First-principles data

Q: What does DFT-HSE06 give for BaGe2 [Pnma]?
A: The HSE06 Fermi surface complexity factor for electrons is 2.4, the HSE06 electron effective mass along the lightest direction is 0.35 m_0, the HSE06 conduction-band effective mass in the heavy-mass direction is 0.77 m_0, the smallest HSE06 direct gap between the first and second conduction bands near the band edge is 0.00 eV, the assured n-type complexity factor calculated with the HSE06 hybrid functional is 2.4 and the assured electron density-of-states effective mass (HSE06) is 0.83 m_0.

Q: What does r2SCAN+rVV10 give for the strontium selenide Sr4Se3 [R-3m, no. 166]?
A: The V/N is 34.3 Å3/atom.

Task: estimate the r2SCAN+rVV10 result for NdBi2O4Cl [P4/mmm, no. 123].
Answer: D_calc 8.00 g/cm3 and energy relative to the most stable decomposition products -65 meV per atom

Q: What does strained cells' levels (r2SCAN, without spin-orbit coupling) give for the strontium gallium selenide SrGa4Se7 [Pmn21, no. 31]?
A: The valence-band deformation potential is 2.4 eV.